Computed values

formula & case & functional & remark & result \\
\hline
low-density a-InGaZnO$_{4}$ (ρ = 5.24 g/cm³) & O atom (bonded to 4 In; 3.48 Å from the defect) at an O vacancy with one H 2.6 Å away (charge -1; as H on metal; the missing O was bonded to 2 In and 2 Zn; the metals nearest to the vacant site are In at 1.6 Å, In at 2.0 Å, Zn at 2.2 Å, Zn at 2.3 Å and Ga at 3.4 Å) & r2SCAN meta-GGA & such values missed their lab check; a learned potential made the glass; metals trap two of the electrons, and in HSE06 such forms are almost never as stable as charge +1 & ¹⁷O QCC (C_Q) -2.54 MHz; electric field gradient asymmetry parameter 0.53 \\
silylated SiO$_{2}$ (α-cristobalite, (101) face) with 2.4 –OSi(CH₃)₃ and 2.4 residual OH per nm² & Si atom (in a molecule with no bond to the surface; bonded to 4 O) of intact adsorbed Si(OEt)4, 0.61 nm⁻² coverage & r2SCAN ΔSCF on r2SCAN+rVV10 geometries & not checked against measurements; one of several forms of this termination & core-level Si 2p3/2 binding-energy shift (relative to Si bonded to 4 O in gaseous Si(OEt)4) -0.21 eV; initial-state part of the Si 2p3/2 shift (relative to Si bonded to 4 O in gaseous Si(OEt)4) 0.50 eV; final-state (screening) part of the Si 2p3/2 shift (relative to Si bonded to 4 O in gaseous Si(OEt)4) -0.71 eV \\